Simulation summary

Li2SrTa2O7 (space group Cmcm) / r2SCAN / bulk modulus 128 GPa
InIrMg₂ (space group P6₃/mmc) / r2SCAN / minimum iridium–indium bond distance d_min 2.67 Å / minimum magnesium–iridium bond distance d_min 2.72 Å
C8H30N4O12P4 (space group P-1) / r2SCAN+rVV10 / ΔH_f -0.83 eV per atom
LaRhIn3 (space group Pnma) / r2SCAN / resistivity × MFP, worst axis 39.9 ×10⁻¹⁶ Ω m²
C16H12N6O6 (space group P21/c) / r2SCAN+rVV10 / ΔH_f -0.25 eV per atom
HoMn₆Sn₆ (space group P6/mmm) / r2SCAN / modulus of elasticity in shear 49.8 GPa / modulus of elasticity 119 GPa / Poisson ratio 0.19 / ρ 8.02 g cm⁻³ / inverse volume compressibility 63.7 GPa / A^U 0.11
Br₃RhSr₄ (space group P2/c) / r2SCAN+rVV10 / ⟨V_Bader⟩(Sr) 22.3 Å3 / ⟨V_Bader⟩(Rh) 48.9 Å3 / ⟨V_Bader⟩(Br) 42.1 Å3
Ag₃F₆I₂U (space group C2/m) / HSE06 / computed E_gap 2.89 eV